Calculated properties

compound; symmetry; system; theory; remark; result
W3Ag2Ni; P4/mmm; on the lattice of W3Ir2Ni; DFT-LDA; -; density of states within about 0.2 eV of the Fermi energy 0.909 states/eV per atom
RuPt2Ni2Si5; P4mm; -; GGA-PBEsol; -; density of states within about 0.2 eV of the Fermi energy 0.379 states/eV per atom
Ag3Au2; Immm; [010]–[100] shear strain: +1.8%; r2SCAN meta-GGA; -; "density of states within about 0.2 eV of the Fermi energy 0.236 states/eV per atom; E(ε) − E(0) 0.757 meV/atom; shear stress 0.745 GPa"
inverse Heusler Ti2FeGa; F-43m; +2.4% uniaxial strain along [111]; r2SCAN meta-GGA; -; "density of states within about 0.2 eV of the Fermi energy 1.591 states/eV per atom; average vF 1.481 10⁵ m/s; E(ε) − E(0) 2.159 meV/atom; uniaxial normal stress (compression negative) 2.408 GPa"
PtPdHgIn; Pmmm; -; HSE06 hybrid DFT; -; "density of states within about 0.2 eV of the Fermi energy 0.303 states/eV per atom; average vF 9.419 10⁵ m/s"
CrB; Cmcm; +3% shear strain between [001] and [010]; MS-PBEl; -; "density of states within about 0.2 eV of the Fermi energy 0.597 states/eV per atom; average vF 3.617 10⁵ m/s; E(ε) − E(0) 5.308 meV/atom; shear stress 6.867 GPa"
MnIrO4; P2/m; -2% biaxial strain in the (100) plane; r2SCAN meta-GGA; doubtful; "density of states within about 0.2 eV of the Fermi energy 0.371 states/eV per atom; spin polarisation near the Fermi level 81.92 %; maximum atom-resolved spin moment 2.757 Bohr magnetons"
CCr4Cu2N; Pmm2; +1.5% uniaxial deformation along [001]; MS1; doubtful; "density of states within about 0.2 eV of the Fermi energy 0.541 states/eV per atom; spin polarisation near the Fermi level 23.58 %; maximum atom-resolved spin moment 2.571 Bohr magnetons"